Computed values

At the r²SCAN + one-dimensional multiphonon theory with HSE06 coupling level, a sulfur-for-oxygen substitution in MgO (total magnetic moment 1 μB for q = +1 and 0 μB for q = 0) (remark: from an extrapolated curve; such values missed their lab check badly, and real capture can be far faster) shows a hole capture cross section by direct multiphonon emission at room temperature for the defect in charge state 0 of 2e-16 cm². According to HSE06 (partly with r²SCAN force constants) + T-matrix and Boltzmann transport, a carbon interstitial in AlN (defect charge +2, conc. 1E20 cm-3, w/o free-carrier scattering, directional avg.) (remark: the same calculation in r2SCAN missed its lab check on dopants that give free carriers; the defect's scattering is probably a little low; from a small supercell, whose images affect the defect strongly; rough, as a distortion around the defect is nearly unstable) has a phonon thermal conductivity degradation (T = 300 K) of 70 % and an added lattice thermal resistivity Δ(1/κL) at room temperature of 6.9 m K/kW. At the ωB97X-D3(BJ) level, gaseous ZnH(hmds)⁻ (doublet, anion of: (bis(trimethylsilyl)amido)hydridozinc) (remark: the ion is at best metastable) shows a q_Hirshfeld(Zn) of 0.01 e, a Hirshfeld charge of the lone H atom attached to the central Zn atom of -0.25 e, a Hirshfeld charge on the bis(trimethylsilyl)amido ligand of -0.76 e, a Hirshfeld spin population on the Zn atom of 0.69, a Hirshfeld spin population ρ_spin of the single-atom H substituent on the central Zn of 0.10 and a Hirshfeld spin population on the bis(trimethylsilyl)amido ligand of 0.21. According to ωB97M-V/C-PCM//B3LYP-D4, the solution-phase oxidation by HO2⁻ of the Ge–Si linkage in Ge(OH)2F–SiH3 (a cluster mimicking SiGe, with water as solvent) (stepwise oxidation mechanism, 3 additional explicit waters, etchant concentration 1 mol/L) (remark: this method missed its lab check; the change with temperature is unreliable; ωB97M-V's barriers for Ge and SiGe are far above those from measured etch rates) has a log10 of the Eyring rate constant per bond (s⁻¹) at 80 °C and 1 M etchant of 0.1.